Calculated properties

crystal & system & theory & remark & shortest Sn-Se distance (Sn with 5 neighbors) [Å] & longest Sn-Se distance (Sn with 5 neighbors) [Å] & shortest Ge-Se distance (Ge with 5 neighbors) [Å] & longest Ge-Se distance (Ge with 5 neighbors) [Å] \\
\hline
an SnS-type monolayer of SnGeSe2 (Ge and Se above, Sn and Se below) & uniform polarization reversal at fixed lattice, at the transition state & r2SCAN+rVV10 & not checked against measurements & 2.66 & 3.26 & 2.48 & 3.34 \\